DFT results

| Compound | Symmetry | Functional | ΔE$_{mix}$ vs. P4mm YAlO$_{2}$S and P4mm YGaO$_{2}$S [meV per atom] |
|---|---|---|---|
| Y$_{2}$AlGaO$_{4}$S$_{2}$ | I4mm | RPA@r²SCAN | 2.439 |